DFT results

HSE06 gives ordered Cd0.6Zn0.4S(100) surface (C2) (17.9 Å film) an electron affinity (EA) of 4.7 eV.